Calculated properties

| formula | system | method | remark | thermodynamic energy threshold E_thr at 0 K [eV] |
|---|---|---|---|---|
| the gas-phase dissociative electron attachment e⁻ + SiMe(NH2) → Si(NH2)⁻ + CH3 | - | B2GP-PLYP-D3(BJ)//ωB97X-D3(BJ) | not checked against measurements; a ground state's spin is unsure | 3.07 |
| gas-phase ion-pair formation e⁻ + n-C3F7I → n-C3F7⁺ + I⁻ + e⁻ | parent molecule: heptafluoro-1-iodopropane | B2GP-PLYP-D3(BJ)//ωB97X-D3(BJ) | not checked against measurements | 8.38 |